Simulation summary

HfO2(001) (monoclinic, clean surface), surface O atom (bonded to 4 Hf; 2.8 Å below the adsorbate-free surface's top heavy atom) beside reacted acetic acid (split into C2H3O (on Hf and O) and OH (on Hf)), coverage 0.95 per nm² / r2SCAN ΔSCF on r2SCAN+rVV10 geometries (remark: its lab check passed, but had no case like this; the surface is metastable, as it has a lower form; other products may be lower) / O 1s binding energy (referenced to the vacuum level of the adsorbate-free surface, calibrated to one measured line): 536.29 eV / EB(O 1s) − EB(substrate O 1s): 0.24 eV / initial-state contribution to the O 1s core-level shift relative to the substrate peak: 0.20 eV / relaxation contribution to the O 1s chemical shift with respect to the substrate peak: 0.04 eV
amorphous oxide with a metal composition of In:Ga:Zn = 5:1:6, O atom (bonded to 2 In and 2 Zn at 2.01 to 2.32 Å), defect-free, quenched sample 2 / r2SCAN with semicore states (remark: such values missed their lab check; a learned potential made the glass) / NQCC C_Q for ¹⁷O: 1.96 MHz
amorphous InGaZnO4, O atom (bonded to 1 In, 1 Ga and 2 Zn; 3.16 Å from the defect) at an O vacancy holding one H (charge +1; as H on metal; the missing O was bonded to 1 In and 2 Zn; nearest metals Zn at 2.0 Å, In at 2.1 Å, Zn at 2.3 Å, Ga at 2.8 Å and Ga at 3.0 Å) / r2SCAN meta-GGA (remark: such values missed their lab check; a learned potential made the glass) / NQCC C_Q for ¹⁷O: -2.41 MHz / asymmetry parameter of the nuclear quadrupole interaction: 0.43
amorphous SiO2, reaction Si-O + H2 → Si-H + H-O of one molecule with one Si-O bond, at one 1.65 Å bond picked for a low transition state, with the attacked Si bonded to 4 O, and the leaving O to 2 Si at an angle of 157° to the bond / transition-state theory on r2SCAN+rVV10 (remark: not checked against measurements; a learned potential made the glass; no tunnelling or back reaction) / log10 of the pre-exponential factor in s⁻¹ at 900 °C, including the zero-point contribution: 11.4